Calculated properties

bare Pt(111), surface Pt atom (bonded to H and 9 Pt; level with the adsorbate-free surface's top heavy atom; one of 5 alike) beside reacted AsH3 (split into As (on Pt) and 3 × H (on Pt)), coverage 0.94 per nm² / PBEsol ΔSCF on r2SCAN+rVV10 geometries (remark: its lab check passed, but had no case like this; other products may be lower) / core-level Pt 4f7/2 binding energy (from the Fermi level, calibrated to one measured line): 70.88 eV / core-level Pt 4f7/2 binding-energy shift (relative to the substrate's own line): -0.18 eV